Simulation summary

Within DFT-PBE, the (111) surface of L12 Pd3Fe (space group Pm-3m) (4.5 Å film) is found to have a spin polarization near EF of -59.14 % and a largest atomic spin magnetic moment of 3.323 μB.
Hf4N3 (space group I4/mmm, no. 139) was studied in DFT (r2SCAN), where its a-axis lattice constant equals 4.515 Å and its cell parameter along the c axis equals 9.088 Å.
Al3GaMg3O12Zn3 (space group Cm, no. 8) was studied in r2SCAN+D3(BJ)-ATM (remark: doubtful: it includes the strain energy of another functional's geometry), where its formation enthalpy equals -2.53 eV atom⁻¹.
Within DFT (LDA), CuNi2Zn (space group Fm-3m, no. 225) is found to have an average volume per atom of 10.8 Å³/atom.